Simulation summary

Ru(0001), with a full layer of H in fcc hollows, surface Ru atom (bonded to H and 9 Ru, and to C of the adsorbate; level with the adsorbate-free surface's top heavy atom) beside reacted 3-hexyne (turned into C6H11 (with H from the slab, on H and Ru)), coverage 0.99 per nm² | r2SCAN on r2SCAN+rVV10 geometries (remark: other products may be lower) | ground-state QTAIM charge of Ru: 0.18 e | atoms-in-molecules (AIM) charge on Ru with the core vacancy present and its charge counted: -0.15 e